First-principles data

formula & case & theory & ZPE(TS) − ZPE(adsorbed reactant) [eV] & zero-point vibrational energy (ZPVE) contribution to the transition state energy relative to isolated reactants [eV] & vibrational zero-point term in the energy of co-adsorption of both unreacted molecules [eV] & ZPVE term in ΔEr (sep. reactants → sep. products) [eV] \\
\hline
H/Si(100)-(2×1) with H-Si-Si-H dimers & etch step (*O)2(*SiH)SiF + HF(g) + H2O(g) → (*O)(*SiH)SiF2 + *OH + H2O(g) (HF breaking the Si-O back bond, with H2O as the proton's relay; O inserted in two of its back bonds), computational cell spanning 1.18 nm² in the surface plane & r²SCAN+rVV10 & -0.03 & 0.14 & 0.16 & 0.10 \\